Computed values

| crystal | space group | system | theory | remark | result |
|---|---|---|---|---|---|
| wurtzite aluminum nitride | P63mc | Pb_Al | DD-RSH-CAM | spin-orbit coupling matters here, and is left out; a charge may not be stable; this method missed its lab check | (1+/0) thermodynamic transition level above the valence band edge 4.15 eV; (1+/0) thermodynamic transition level below the conduction band edge 2.25 eV; (0/1-) thermodynamic transition level above the valence band edge 4.30 eV; (0/1-) thermodynamic transition level below the conduction band edge 2.09 eV |
| quartz (silicon dioxide) | P3221 | Ga_Si–N_O center, charge +1, spin 1/2, about C1 symmetry, nucleus: Ga with 3 O at 1.74 to 2.06 Å and 1 N at 1.95 Å, part of the defect, 1.95 Å from the atom with the most spin | PBEsol on HSE06 geometries | the isotropic part lacks core polarization | ⁶⁹Ga isotropic hyperfine coupling -91.0 MHz; ⁶⁹Ga anisotropic hyperfine parameter b (A∥ = a + 2b) -2.50 MHz |
| amorphous In-Ga-Zn oxide (In:Ga:Zn = 3:1:2) | - | O atom (bonded to 1 In, 1 Ga and 1 Zn; 2.75 Å from the defect) at an O vacancy holding one H (charge +1; as H on metal; the missing O was bonded to 2 In and 1 Ga; nearest metals Ga at 1.8 Å, In at 2.2 Å, In at 2.4 Å, Ga at 3.4 Å and Zn at 3.5 Å) | LAK on r2SCAN geometries | such values missed their lab check; a learned potential made the glass | C_Q(¹⁷O) 4.73 MHz |
| cyclo[CCCHCHCH] adsorbed on θ-phase CuAl2(001) with Al termination | - | - | rev-vdW-DF2 | the surface itself rearranges | minimum adsorbate–surface C–Al distance 1.94 Å; length of the longest C-C bond within the adsorbed species 1.47 Å; carbon–hydrogen bond length in the adsorbate 1.09 Å |